Relaxed structures from a DFT study of Pt on Si's site at the Frank partial of vacancy type in Si (Fd-3m)

They can include metastable forms and reference structures, such as a clean host or a free molecule. Learned potentials proposed many of the starting structures, and made any amorphous part.

The defect in the dipole's cell (PtSi615), relaxed in r2SCAN:
616
Lattice="21.269 -20.057 -2.2998 19.0102 20.057 1.6686 0 0 15.3992" pbc="T T T"
Si 31.864 -7.059 -0.559
Si 34.045 -6.067 -0.585
Si 34.062 -3.679 -0.61
Si 29.6 -3.134 -0.622
Si 36.287 -2.797 -0.624
Si 18.413 -17.283 -0.351
Si 20.694 -16.525 -0.355
Si 22.99 -13.384 -0.364
Si 23.024 -11.031 -0.367
Si 29.713 -10.597 -0.448
Si 25.254 -10.157 -0.397
Si 25.291 -7.797 -0.397
Si 20.738 -7.295 -0.358
Si 27.482 -6.79 -0.438
Si 20.735 -4.987 -0.353
Si 27.52 -4.412 -0.425
Si 22.936 -4.209 -0.363
Si 18.601 -1.135 -0.366
Si 20.731 -14.175 -0.344
Si 16.176 -13.322 -0.304
Si 16.197 -10.958 -0.295
Si 18.478 -10.34 -0.329
Si 18.498 -8.02 -0.337
Si 14.02 -6.877 -0.293
Si 14.039 -4.543 -0.329
Si 16.345 -4.168 -0.344
Si 22.767 -1.927 -0.291
Si 11.758 -9.705 -0.191
Si 11.731 -7.318 -0.162
Si 24.875 -1.1 -0.217
Si 7.357 -6.044 -0.08
Si 24.867 1.168 -0.122
Si 7.393 -3.628 -0.041
Si 9.663 -2.881 -0.046
Si 2.82 -0.38 0.042
Si 27.15 1.4 0.028
Si 7.313 0.442 0.13
Si 9.549 -0.345 0.242
Si 30.741 0.362 1.038
Si 32.97 -0.434 1.181
Si 30.736 -3.89 1.309
Si 32.916 -2.874 1.3
Si 13.183 -1.365 1.276
Si 39.703 -0.38 1.302
Si 37.455 0.39 1.275
Si 30.619 2.916 1.28
Si 30.723 -6.321 1.366
Si 15.461 -1.137 1.433
Si 32.879 3.654 1.352
Si 32.912 6.077 1.402
Si 26.365 -13.254 1.535
Si 26.395 -10.877 1.523
Si 28.576 -9.877 1.482
Si 28.615 -7.487 1.475
Si 24.126 -7.133 1.536
Si 26.32 -3.852 1.524
Si 15.437 1.128 1.53
Si 28.536 7.4 1.517
Si 28.514 9.774 1.535
Si 21.849 -17.287 1.57
Si 24.11 -16.487 1.565
Si 17.311 -14.126 1.612
Si 24.135 -14.125 1.559
Si 19.589 -13.423 1.587
Si 19.621 -11.083 1.59
Si 21.875 -10.314 1.563
Si 15.107 -10.094 1.639
Si 21.899 -7.981 1.562
Si 15.108 -7.749 1.626
Si 17.397 -7.241 1.591
Si 17.422 -4.943 1.581
Si 24.13 -4.805 1.552
Si 19.64 -4.225 1.575
Si 12.968 -3.652 1.594
Si 19.615 -1.919 1.567
Si 21.758 -1.146 1.63
Si 17.546 1.948 1.606
Si 26.26 4.581 1.647
Si 26.258 6.915 1.623
Si 24.08 10.985 1.622
Si 24.094 13.347 1.628
Si 12.834 -10.644 1.712
Si 26.079 -1.564 1.713
Si 21.712 1.154 1.68
Si 17.362 4.226 1.681
Si 23.954 4.192 1.663
Si 12.777 4.42 1.739
Si 19.562 5.005 1.674
Si 19.549 7.312 1.679
Si 14.994 7.803 1.714
Si 21.786 8.041 1.661
Si 15.025 10.161 1.715
Si 21.8 10.36 1.653
Si 17.253 11.039 1.686
Si 17.283 13.391 1.682
Si 19.537 14.186 1.663
Si 19.566 16.536 1.668
Si 21.838 17.293 1.661
Si 8.412 -6.984 1.831
Si 10.658 -6.364 1.789
Si 10.664 -3.945 1.836
Si 23.855 1.921 1.781
Si 12.802 6.797 1.753
Si 10.566 10.595 1.766
Si 3.978 -3.549 1.911
Si 6.248 -2.797 1.9
Si 3.99 2.803 1.942
Si 10.693 3.147 1.933
Si 6.227 3.663 1.934
Si 6.237 6.057 1.908
Si 8.417 7.056 1.876
Si 6.195 -0.385 2.029
Si 27.695 0.143 2.016
Si 3.958 0.41 1.979
Si 10.569 0.682 2.224
Si 29.732 -0.661 2.925
Si 12.609 -0.117 3.143
Si 34.082 0.398 3.133
Si 34.05 -3.656 3.231
Si 29.597 -3.133 3.227
Si 36.283 -2.793 3.224
Si 36.318 -0.398 3.188
Si 31.862 -7.053 3.29
Si 34.04 -6.052 3.258
Si 34.02 2.813 3.264
Si 36.289 3.566 3.256
Si 29.614 3.983 3.307
Si 31.865 7.022 3.349
Si 29.713 -10.594 3.401
Si 27.482 -6.789 3.413
Si 27.515 -4.409 3.426
Si 16.459 -1.9 3.379
Si 14.228 1.583 3.45
Si 29.62 6.402 3.389
Si 18.43 -17.28 3.507
Si 20.704 -16.524 3.501
Si 20.735 -14.173 3.508
Si 22.992 -13.382 3.487
Si 16.18 -13.323 3.547
Si 23.026 -11.03 3.483
Si 18.478 -10.341 3.52
Si 25.255 -10.156 3.454
Si 18.497 -8.022 3.513
Si 25.291 -7.796 3.453
Si 20.737 -7.297 3.491
Si 20.733 -4.99 3.497
Si 14.038 -4.546 3.52
Si 16.344 -4.169 3.505
Si 22.934 -4.213 3.487
Si 18.602 -1.136 3.483
Si 18.554 1.163 3.534
Si 25.172 10.123 3.539
Si 27.441 10.689 3.475
Si 16.196 -10.96 3.555
Si 14.019 -6.88 3.556
Si 22.761 -1.933 3.56
Si 24.869 -1.11 3.633
Si 20.697 1.935 3.597
Si 27.319 3.677 3.574
Si 13.978 3.868 3.639
Si 20.66 4.241 3.594
Si 16.169 4.817 3.617
Si 22.877 4.963 3.59
Si 16.161 7.144 3.632
Si 22.887 7.262 3.583
Si 25.173 7.778 3.555
Si 18.387 7.993 3.608
Si 18.404 10.325 3.607
Si 13.885 10.877 3.647
Si 20.657 11.099 3.583
Si 13.914 13.251 3.636
Si 20.684 13.438 3.583
Si 16.138 14.132 3.61
Si 22.959 14.144 3.561
Si 16.161 16.496 3.601
Si 18.416 17.299 3.595
Si 11.759 -9.714 3.657
Si 11.73 -7.325 3.687
Si 24.842 1.156 3.731
Si 11.666 7.491 3.691
Si 11.703 9.879 3.685
Si 7.357 -6.044 3.77
Si 7.393 -3.628 3.809
Si 9.663 -2.881 3.803
Si 9.558 6.324 3.8
Si 2.819 -0.379 3.891
Si 0.571 0.393 3.866
Si 27.12 1.386 3.888
Si 7.363 2.878 3.863
Si 9.547 3.894 3.851
Si 7.313 0.443 3.98
Si 9.549 -0.345 4.091
Si 30.738 0.361 4.919
Si 32.971 -0.43 5.036
Si 13.183 -1.366 5.125
Si 37.455 0.392 5.125
Si 30.722 -6.318 5.215
Si 30.735 -3.883 5.162
Si 32.917 -2.869 5.153
Si 39.703 -0.38 5.151
Si 30.621 2.901 5.214
Si 32.884 3.652 5.211
Si 28.576 -9.876 5.332
Si 28.615 -7.486 5.326
Si 15.462 -1.137 5.283
Si 32.916 6.073 5.258
Si 28.553 7.353 5.346
Si 21.851 -17.287 5.425
Si 24.111 -16.487 5.419
Si 24.136 -14.124 5.41
Si 19.589 -13.424 5.438
Si 26.365 -13.253 5.386
Si 19.62 -11.084 5.44
Si 26.395 -10.877 5.373
Si 21.874 -10.314 5.413
Si 21.898 -7.982 5.412
Si 17.397 -7.242 5.441
Si 24.125 -7.134 5.386
Si 17.421 -4.944 5.431
Si 24.127 -4.807 5.402
Si 19.639 -4.226 5.425
Si 26.316 -3.855 5.377
Si 12.968 -3.653 5.444
Si 19.614 -1.92 5.418
Si 15.438 1.128 5.379
Si 28.522 9.744 5.374
Si 17.311 -14.127 5.464
Si 15.107 -10.095 5.489
Si 15.107 -7.75 5.476
Si 21.756 -1.149 5.482
Si 21.707 1.151 5.533
Si 17.547 1.947 5.455
Si 17.367 4.225 5.531
Si 23.954 4.187 5.517
Si 26.258 4.568 5.507
Si 19.569 5.004 5.524
Si 26.266 6.903 5.47
Si 19.55 7.31 5.529
Si 21.787 8.039 5.511
Si 21.801 10.358 5.503
Si 17.253 11.039 5.536
Si 24.081 10.982 5.471
Si 24.095 13.345 5.477
Si 17.283 13.392 5.531
Si 19.537 14.187 5.512
Si 19.566 16.537 5.517
Si 21.838 17.294 5.511
Si 12.834 -10.647 5.564
Si 10.658 -6.365 5.636
Si 26.073 -1.568 5.565
Si 23.849 1.916 5.639
Si 12.776 4.419 5.588
Si 12.802 6.796 5.602
Si 14.994 7.801 5.565
Si 15.026 10.159 5.565
Si 10.565 10.598 5.615
Si 8.414 -6.991 5.675
Si 10.664 -3.946 5.685
Si 6.248 -2.796 5.749
Si 8.416 7.058 5.726
Si 3.978 -3.549 5.76
Si 3.958 0.41 5.828
Si 3.986 2.803 5.792
Si 10.693 3.147 5.782
Si 6.224 3.663 5.783
Si 6.236 6.058 5.758
Si 6.196 -0.384 5.878
Si 27.69 0.136 5.873
Si 10.569 0.682 6.073
Si 29.726 -0.667 6.795
Si 36.319 -0.399 7.038
Si 12.61 -0.117 6.992
Si 34.082 0.396 6.99
Si 31.864 -7.058 7.135
Si 34.041 -6.054 7.106
Si 34.052 -3.658 7.08
Si 29.595 -3.139 7.084
Si 36.285 -2.794 7.074
Si 34.021 2.81 7.122
Si 36.29 3.564 7.11
Si 29.713 -10.596 7.25
Si 16.458 -1.899 7.229
Si 29.623 3.978 7.226
Si 31.866 7.02 7.203
Si 22.99 -13.384 7.338
Si 23.024 -11.031 7.334
Si 25.254 -10.157 7.304
Si 25.29 -7.797 7.304
Si 20.736 -7.298 7.342
Si 27.481 -6.791 7.264
Si 20.731 -4.991 7.347
Si 27.512 -4.412 7.278
Si 22.932 -4.214 7.338
Si 18.601 -1.137 7.334
Si 14.229 1.583 7.299
Si 29.622 6.397 7.251
Si 27.445 10.678 7.313
Si 18.419 -17.283 7.364
Si 20.697 -16.525 7.356
Si 20.732 -14.175 7.359
Si 16.175 -13.325 7.398
Si 16.195 -10.961 7.406
Si 18.476 -10.342 7.37
Si 18.496 -8.023 7.363
Si 14.019 -6.879 7.406
Si 14.038 -4.545 7.37
Si 16.344 -4.169 7.355
Si 22.76 -1.934 7.411
Si 18.551 1.163 7.385
Si 20.693 1.935 7.449
Si 27.325 3.669 7.438
Si 20.665 4.241 7.447
Si 22.886 4.96 7.447
Si 22.891 7.258 7.433
Si 25.179 7.772 7.401
Si 25.175 10.118 7.387
Si 20.657 11.099 7.431
Si 20.684 13.438 7.432
Si 22.96 14.144 7.409
Si 16.159 16.497 7.449
Si 18.415 17.299 7.444
Si 11.758 -9.708 7.504
Si 11.729 -7.321 7.536
Si 24.869 -1.113 7.489
Si 13.977 3.867 7.488
Si 16.168 4.815 7.464
Si 16.162 7.141 7.48
Si 11.666 7.49 7.539
Si 18.387 7.992 7.457
Si 11.704 9.879 7.532
Si 18.405 10.325 7.456
Si 13.884 10.881 7.493
Si 13.911 13.258 7.48
Si 16.138 14.133 7.458
Si 7.358 -6.045 7.615
Si 24.846 1.153 7.585
Si 9.558 6.324 7.649
Si 7.393 -3.629 7.656
Si 9.663 -2.882 7.652
Si 2.821 -0.379 7.74
Si 0.574 0.393 7.714
Si 7.363 2.878 7.711
Si 9.546 3.894 7.699
Si 7.313 0.443 7.829
Si 27.125 1.377 7.751
Si 9.549 -0.345 7.941
Si 30.736 0.352 8.792
Si 32.97 -0.441 8.889
Si 30.741 -3.903 9.009
Si 32.919 -2.879 9.003
Si 13.183 -1.365 8.975
Si 39.707 -0.381 8.998
Si 37.461 0.39 8.972
Si 30.726 -6.33 9.061
Si 15.461 -1.137 9.133
Si 30.624 2.896 9.147
Si 32.883 3.645 9.072
Si 32.911 6.07 9.115
Si 26.366 -13.255 9.235
Si 26.395 -10.878 9.223
Si 28.576 -9.879 9.181
Si 28.615 -7.49 9.175
Si 24.123 -7.137 9.237
Si 26.316 -3.857 9.229
Si 15.437 1.128 9.23
Si 28.55 7.369 9.193
Si 28.519 9.754 9.222
Si 21.855 -17.289 9.273
Si 24.114 -16.488 9.267
Si 17.3 -14.134 9.316
Si 24.136 -14.125 9.259
Si 19.582 -13.429 9.289
Si 19.615 -11.088 9.29
Si 21.871 -10.318 9.263
Si 15.106 -10.093 9.338
Si 21.895 -7.984 9.262
Si 15.107 -7.747 9.326
Si 17.396 -7.241 9.291
Si 17.421 -4.943 9.281
Si 24.126 -4.808 9.253
Si 19.639 -4.226 9.276
Si 12.968 -3.652 9.293
Si 19.614 -1.92 9.269
Si 21.756 -1.148 9.332
Si 17.546 1.947 9.306
Si 26.267 6.905 9.325
Si 24.081 10.983 9.317
Si 24.095 13.345 9.325
Si 12.832 -10.636 9.412
Si 26.079 -1.568 9.419
Si 21.707 1.153 9.383
Si 17.364 4.225 9.379
Si 23.969 4.186 9.377
Si 12.776 4.419 9.437
Si 26.282 4.569 9.369
Si 19.564 5.004 9.371
Si 19.55 7.311 9.377
Si 14.994 7.801 9.411
Si 21.787 8.04 9.358
Si 15.026 10.159 9.41
Si 21.801 10.359 9.35
Si 17.253 11.039 9.384
Si 17.283 13.391 9.379
Si 19.537 14.186 9.361
Si 19.566 16.537 9.366
Si 21.838 17.294 9.359
Si 8.412 -6.984 9.524
Si 10.658 -6.363 9.486
Si 10.664 -3.945 9.535
Si 23.85 1.916 9.49
Si 12.802 6.796 9.451
Si 10.567 10.595 9.462
Si 3.978 -3.549 9.609
Si 6.248 -2.798 9.598
Si 3.991 2.803 9.642
Si 10.692 3.147 9.631
Si 6.227 3.663 9.633
Si 6.237 6.057 9.608
Si 8.417 7.057 9.575
Si 6.196 -0.385 9.728
Si 27.713 0.124 9.734
Si 3.958 0.409 9.678
Si 10.568 0.682 9.923
Si 29.742 -0.721 10.653
Si 12.608 -0.116 10.842
Si 34.09 0.376 10.839
Si 34.047 -6.069 10.95
Si 34.064 -3.682 10.921
Si 29.597 -3.168 10.926
Si 36.289 -2.798 10.922
Si 36.329 -0.403 10.882
Si 31.864 -7.06 10.988
Si 33.984 2.788 10.993
Si 36.27 3.558 10.973
Si 29.713 -10.597 11.1
Si 27.48 -6.798 11.114
Si 27.512 -4.422 11.127
Si 16.458 -1.898 11.079
Si 14.227 1.584 11.149
Si 29.605 6.427 11.109
Si 31.857 7.033 11.052
Si 18.429 -17.286 11.207
Si 20.704 -16.526 11.201
Si 20.733 -14.176 11.207
Si 22.99 -13.384 11.187
Si 16.157 -13.341 11.247
Si 23.023 -11.032 11.183
Si 18.469 -10.35 11.22
Si 25.253 -10.159 11.154
Si 18.491 -8.027 11.212
Si 25.289 -7.8 11.153
Si 20.733 -7.301 11.191
Si 20.73 -4.993 11.197
Si 14.038 -4.542 11.22
Si 16.344 -4.168 11.205
Si 22.932 -4.215 11.188
Si 18.601 -1.136 11.184
Si 18.552 1.164 11.236
Si 29.659 4.022 11.188
Si 25.174 7.78 11.25
Si 25.171 10.124 11.235
Si 27.441 10.688 11.161
Si 16.182 -10.969 11.255
Si 14.02 -6.876 11.256
Si 22.762 -1.934 11.261
Si 24.87 -1.111 11.338
Si 20.694 1.936 11.3
Si 27.34 3.682 11.328
Si 13.977 3.868 11.338
Si 20.658 4.242 11.292
Si 16.167 4.818 11.314
Si 22.875 4.965 11.289
Si 16.161 7.144 11.33
Si 22.887 7.263 11.28
Si 18.387 7.993 11.306
Si 18.404 10.326 11.305
Si 13.886 10.875 11.339
Si 20.657 11.099 11.28
Si 13.915 13.249 11.324
Si 20.684 13.438 11.281
Si 16.139 14.131 11.306
Si 22.96 14.144 11.258
Si 16.162 16.495 11.297
Si 18.417 17.298 11.293
Si 11.758 -9.704 11.356
Si 11.729 -7.317 11.387
Si 24.853 1.154 11.431
Si 11.666 7.49 11.388
Si 11.704 9.879 11.382
Si 7.358 -6.045 11.467
Si 7.392 -3.628 11.507
Si 9.663 -2.881 11.502
Si 9.547 3.893 11.549
Si 9.558 6.324 11.499
Si 2.82 -0.38 11.591
Si 0.572 0.391 11.565
Si 27.133 1.387 11.593
Si 7.364 2.878 11.562
Si 7.312 0.442 11.679
Si 9.549 -0.345 11.791
Si 30.835 0.337 12.565
Si 33.006 -0.524 12.725
Si 32.945 -2.926 12.85
Si 13.182 -1.364 12.825
Si 37.457 0.387 12.825
Si 30.725 -6.328 12.915
Si 30.743 -3.903 12.864
Si 39.705 -0.382 12.851
Si 32.748 3.63 12.909
Si 28.577 -9.88 13.032
Si 28.617 -7.492 13.026
Si 15.461 -1.137 12.983
Pt 30.534 2.777 12.992
Si 32.872 6.057 12.961
Si 28.54 7.399 13.05
Si 21.855 -17.288 13.123
Si 24.114 -16.488 13.117
Si 24.136 -14.125 13.109
Si 19.583 -13.428 13.135
Si 26.366 -13.255 13.085
Si 19.615 -11.088 13.139
Si 26.395 -10.879 13.073
Si 21.871 -10.317 13.112
Si 21.896 -7.983 13.111
Si 17.398 -7.239 13.141
Si 24.124 -7.135 13.086
Si 17.422 -4.941 13.13
Si 24.129 -4.806 13.102
Si 19.641 -4.224 13.125
Si 26.319 -3.852 13.077
Si 12.968 -3.651 13.144
Si 19.614 -1.919 13.118
Si 15.436 1.129 13.079
Si 28.513 9.775 13.073
Si 17.299 -14.133 13.16
Si 15.108 -10.088 13.189
Si 15.109 -7.744 13.175
Si 21.757 -1.147 13.181
Si 21.711 1.154 13.233
Si 17.545 1.948 13.156
Si 17.363 4.227 13.229
Si 23.942 4.191 13.218
Si 26.242 4.586 13.217
Si 19.563 5.006 13.221
Si 26.26 6.92 13.173
Si 19.549 7.312 13.227
Si 21.786 8.042 13.208
Si 21.8 10.36 13.201
Si 17.253 11.039 13.235
Si 24.08 10.985 13.168
Si 24.094 13.347 13.175
Si 17.283 13.391 13.229
Si 19.537 14.185 13.211
Si 19.566 16.536 13.216
Si 21.838 17.293 13.21
Si 12.836 -10.63 13.264
Si 10.658 -6.362 13.338
Si 26.087 -1.561 13.264
Si 23.854 1.919 13.335
Si 12.776 4.42 13.288
Si 12.802 6.797 13.302
Si 14.993 7.803 13.263
Si 15.025 10.161 13.262
Si 10.566 10.594 13.313
Si 8.411 -6.983 13.378
Si 10.663 -3.944 13.386
Si 6.248 -2.798 13.449
Si 8.417 7.056 13.425
Si 3.978 -3.55 13.46
Si 3.958 0.409 13.528
Si 3.99 2.802 13.492
Si 10.693 3.147 13.481
Si 6.227 3.662 13.483
Si 6.237 6.056 13.458
Si 6.196 -0.385 13.578
Si 27.724 0.138 13.564
Si 10.568 0.682 13.773
Si 29.775 -0.668 14.438
Si 36.319 -0.402 14.739
Si 12.609 -0.116 14.693
Si 34.079 0.375 14.672
Si 33.974 2.791 14.796
Si 36.265 3.56 14.789
Si 29.644 4.11 14.777
Si 16.458 -1.899 14.928
Si 31.855 7.042 14.903
Si 14.227 1.584 15
Si 29.593 6.476 14.971
Si 27.44 10.691 15.019
Si 18.552 1.164 15.084
Si 20.694 1.936 15.147
Si 27.353 3.701 15.118
Si 20.654 4.242 15.144
Si 22.869 4.966 15.142
Si 22.885 7.264 15.132
Si 25.171 7.784 15.102
Si 25.169 10.127 15.088
Si 20.657 11.099 15.131
Si 20.683 13.438 15.132
Si 22.96 14.144 15.109
Si 16.161 16.494 15.149
Si 18.417 17.297 15.144
Si 13.977 3.868 15.188
Si 16.167 4.818 15.165
Si 16.161 7.144 15.181
Si 11.667 7.491 15.239
Si 18.387 7.994 15.157
Si 11.703 9.879 15.233
Si 18.404 10.326 15.156
Si 13.885 10.879 15.193
Si 13.913 13.254 15.181
Si 16.139 14.131 15.158
Si 9.558 6.324 15.349
Si 0.572 0.391 15.416
Si 7.364 2.878 15.412
Si 9.547 3.894 15.4
